Simulation summary

| compound | case | theory | distance between Zr and Ge [angstrom] | minimum Zr–Cl distance between central atom and ligand [angstrom] | longest center-to-ligand Zr–Cl distance [angstrom] | min ∠Cl-Zr-Cl [deg] | maximum Cl-Zr-Cl angle [deg] | Cl-Zr-Ge bond angle (min.) [deg] |
|---|---|---|---|---|---|---|---|---|
| gaseous Zr(GeH3)Cl3⁻ | doublet, anion of: trichloro(germyl)zirconium | ωB97X-D3(BJ) | 2.732 | 2.409 | 2.425 | 107 | 129 | 98 |